[optB88-vdW] Co2Ge2STe3 in R3m, on the lattice of Sn2Ge2STe3: density of states within about 0.2 eV of the Fermi level = 0.605 states/eV per atom, spin polarisation near the Fermi level = -35.34 %, largest spin moment on one atom = 1.261 μB
[r²SCAN] Cr4C5 in I4/m, no. 87: density = 5.657 g/cm³, mean distance to the nearest neighbour = 1.939 Å, lattice constant a = 6.277 Å, lattice constant c = 3.995 Å, mean distance from the Cr site to its 6 nearest neighbours = 1.997 Å
[GGA-PBEsol] AlB3N4 in P-43m, at 16 GPa: theoretical band gap = 3.43 eV
[GGA-PBEsol] Ir3PtAl4 in Pmmm: elastic Debye temperature = 403.0 K
[SevenNet-l3i5 (machine-learned potential)] GaAl5NAs5 in P3m1, no. 156 (remark: without LO-TO splitting): top optical phonon = 629 cm-1
[AM05] Cd5STe4 in I-4, no. 82, +3.38% shear, axes [001] and [110]: theoretical smallest direct gap = 0.751 eV
[MS2] LiTaOsSi in F-43m, no. 216: energy of formation = -0.36 eV/atom
[vdW-DF3-opt1] YGa4AlAs6 in P3m1, no. 156: energy of formation = -0.40 eV/atom